1. tetragonal NiCa2N2 (I4/mmm): r²SCAN theoretical minimum direct energy gap 1.06 eV